When a (010)-oriented surface of ordered Hg0.25Zn0.75Te [Cm] (10.9 Å film) is calculated with PBEsol+D3(BJ), the calculated band gap is 1.44 eV.
When a nanosheet of ordered MoS0.5Te1.5 [Pmn2_1] (1 layer) is calculated with GW (G₀W₀@HSE06), the calculated band gap is 1.98 eV.
When a (100)-oriented surface of CaAu2Al [Pnma] (7.5 Å film) is calculated with r2SCAN, the calculated band gap is 0.00 eV.
We ran r2SCAN on Fr4Mg2SeS3 [Cm] and found that its calculated band gap is 2.65 eV.